First-principles data

- Zn8S3Se3Te2 (space group P3m1), neutral Zn vacancy (site 4 of 8), 48-atom cell: PBEsol (remark: doubtful) net spin moment of the cell 0.464 μB, largest spin moment on one atom 0.030 μB
- scheelite LaNbO$_{4}$, substitutional ruthenium impurity at the niobium site, 1 in 8: PBEsol net spin moment of the cell 1 μB, largest spin moment on one atom 0.479 μB
- GeS$_{2}$ (space group #137), substitutional copper impurity at the germanium site, 1 in 8: r2SCAN (remark: doubtful: the moment doesn't fit the electron count, so bands are partly filled on this k-mesh) net spin moment of the cell 1.391 μB, largest spin moment on one atom 0.216 μB
- MnFeSi (space group #156), neutral iron vacancy defect (next to 2 Mn and 6 Si), 36-atom cell: PBEsol (remark: not the ground state) net spin moment of the cell 10.06 μB, largest spin moment on one atom 2.133 μB